DFT results

ZnAl4As4S (#160) / vdW-DF / harmonic mean of the directional hole effective masses: 0.329 mₑ
TiTaMn4 (F-43m) / GGA-PBEsol / cell volume per atom: 12.5 Å^3/atom
W-Re-Mo-Sn compound W4ReMo3Sn4 (#38), under biaxial strain of +0.75% in the (100) plane / r²SCAN / computed bandgap energy: 0.00 eV
D019 WCo3 (P63/mmc), -2.4% biaxial strain in the (0001) plane / r²SCAN (remark: doubtful) / E_strained − E_unstrained: 28.18 meV/atom / average of the two in-plane principal stresses (tension taken as positive): -17.57 GPa
Ga2AsBi (I-42d) / GGA-PBEsol / elastic stiffness coefficient c44: 38.61 GPa / Poisson's ratio (Hill): 0.265 / polycrystalline longitudinal sound velocity: 3.771 km s⁻¹ / transverse wave speed c_T in a polycrystalline solid: 2.134 km s⁻¹ / Debye temperature derived from elastic moduli: 236.2 K
In2Ga2P3As (#6), +1.5% biaxial strain in (001), no Poisson relaxation / HSE06@PBE / computed bandgap energy: 0.80 eV
Pb5S2SeTe2 (#107), external pressure of 2 GPa / HSE / volume change: -5.129 %
Mg2HfTiIr2Zn2 (#115) / SevenNet-0 (machine-learned potential) (remark: without LO-TO splitting) / highest-frequency Γ mode without LO–TO splitting: 268 cm-1